{"compound": "(001) silicon with a SiO2 overlayer", "system": "Si dangling bond (backed by three Si, a centre of the Pb family) near the interface, 0.9 Å into the Si from interface 1, total charge 0, reaction: Si-H + HF → Si-F + H2", "method": "HSE06 + transition-state theory with a kT/h prefactor", "remark": "one path at one site in one model; not checked against measurements", "common logarithm of the forward rate coefficient in s⁻¹, with zero-point correction, at 125 °C": -4.5, "common logarithm of the forward rate coefficient in s⁻¹, with zero-point correction, at 400 °C": 2.9, "log10 of the reverse-reaction rate per second with zero-point vibrational energy correction, 125 °C": -15.6, "log10 of the reverse-reaction rate per second with zero-point vibrational energy correction, 400 °C": -3.7}
{"compound": "an O vacancy near the interface of SiO2 on Si0.75Ge0.25(001) strained to Si", "system": "5.7 Å into the amorphous SiO2 from interface 1, total charge 0, reaction: Si-Si + HCl → Si-Cl + H-Si", "method": "r²SCAN + transition-state theory with a kT/h prefactor", "remark": "one path at one site in one model; an end point may not be fully relaxed; may include a change elsewhere in the stack; more than one step, with one saddle converged; the reactants have a lower arrangement; not checked against measurements", "common logarithm of the forward rate coefficient in s⁻¹, with zero-point correction, at 125 °C": -2.7, "common logarithm of the forward rate coefficient in s⁻¹, with zero-point correction, at 400 °C": 3.9}
{"compound": "a Si dangling bond (backed by one Ge, one O and one Si) near the interface of SiO2 on Si0.5Ge0.5(001) strained to Si", "system": "0.7 Å into the Si0.5Ge0.5 from interface 2, total charge 0, reaction: Si-H → bare Si + H on a nearby anion", "method": "HISS + transition-state theory with a kT/h prefactor", "remark": "one path at one site in one model; the same calculation in HSE06 missed its lab check", "common logarithm of the forward rate coefficient in s⁻¹, with zero-point correction, at 125 °C": -30.1, "common logarithm of the forward rate coefficient in s⁻¹, with zero-point correction, at 400 °C": -12.3, "log10 of the reverse-reaction rate per second with zero-point vibrational energy correction, 125 °C": 5.9, "log10 of the reverse-reaction rate per second with zero-point vibrational energy correction, 400 °C": 9.0}
{"compound": "Si_3≡C• defect near the interface of SiO2 on the polar faces of 4H-SiC", "system": "0.8 Å into the 4H-SiC from interface 2, the C face, (000-1), of 4H-SiC against SiO2, total charge +1, reaction: among the atoms of C-H + H on an anion, a step that breaks O-H and forms C-H", "method": "HISS + transition-state theory with a kT/h prefactor", "remark": "one path at one site in one model; a more direct path may be much lower; the reactants have a lower arrangement; the same calculation in HSE06 missed its lab check", "common logarithm of the forward rate coefficient in s⁻¹, with zero-point correction, at 125 °C": -6.0, "common logarithm of the forward rate coefficient in s⁻¹, with zero-point correction, at 400 °C": 2.0}
{"compound": "an O vacancy near the interface of orthorhombic HfO2(100) on amorphous SiO2", "system": "1.9 Å into the amorphous SiO2 from interface 1, total charge 0, reaction: Si-Si + H2 → Si-H + H-Si", "method": "HISS + transition-state theory with a kT/h prefactor", "remark": "one path at one site in one model; may include a change elsewhere in the stack; not checked against measurements", "common logarithm of the forward rate coefficient in s⁻¹, with zero-point correction, at 125 °C": -19.6, "common logarithm of the forward rate coefficient in s⁻¹, with zero-point correction, at 400 °C": -6.1}